According to PBEsol, layered perovskite Sr₂MoO₄ in I4/mmm (+4.5% shear, axes [001] and [100]) has an electronic density of states near the Fermi level (within about 0.2 eV) of 0.355 states/eV per atom, an E_strained − E_unstrained of 5.318 meV per atom and a shear stress τ of 2.730 GPa.
According to vdW-DF-C09, Ag₉Sn₅ in P3m1 has a cell volume per atom of 20.5 Å3/atom.
According to LDA, ZrNbMo₂N₄ in P2/m has an electronic density of states near the Fermi level (within about 0.2 eV) of 0.321 states/eV per atom.
According to WC, NiAuAg₂In₂ in P3m1 has an electronic density of states near the Fermi level (within about 0.2 eV) of 0.306 states/eV per atom.
At the LDA level, Mn₃Co₆Ga₂Sn in P3̄m1 shows a magnetic moment per atom of 1.09 μB/atom.
At the PBEsol level, spinel MgSc₂Se₄ shows a hole conductivity effective mass (directional harmonic mean) of 0.404 m_0.
At the GLLB-SC level, ScGaAlN₃ in P3m1 (+3.6% shear, axes [11̄00] and [112̄0]) shows a hole conductivity effective mass (directional harmonic mean) of 0.719 m_0.
According to PET-OMat-S (machine-learned potential), FeCo₂NiB₄ in Amm2 (uniaxially strained by +2.4% along [001], zero transverse strain) has an E_strained − E_unstrained of 6.648 meV per atom and an applied uniaxial stress (σ > 0 for tension) of 10.83 GPa.
According to rSCAN, SnSi₄C₅ in P3m1 ([112̄0] axis strained uniaxially by +1.5%) has a hole conductivity effective mass (directional harmonic mean) of 0.605 m_0.
Experiment gives unstrained BaO2 (I4/mmm) a refractive index of 1.85 (at 589 nm, greatest principal value). According to PBE, tetragonal BaO₂ in I4/mmm ((110) in-plane biaxial strain of +1%) has a lowest Γ-point phonon frequency excluding acoustic modes (imaginary reported as negative) of 101.9 1/cm, an average high-frequency dielectric constant of 3.502 and a long-wavelength index of refraction (isotropic average) of 1.871.
According to MACE-MPA-0 (machine-learned potential), HgLu₂O₄ in I4/mmm has a cell volume per atom of 15.4 Å3/atom.
At the LDA level, TiSi in Cmmm (-0.8% uniaxial strain along [001]) (remark: without LO-TO splitting) shows a highest phonon wavenumber at q = 0 (without LO–TO splitting) of 380 1/cm.